Simulation summary

Task: estimate the DFT (PBEsol) result for Cu2STe (space group P-4m2).
Answer: frequency of the lowest Γ-point optical mode (negative values denote imaginary frequencies) 71.00 cm^-1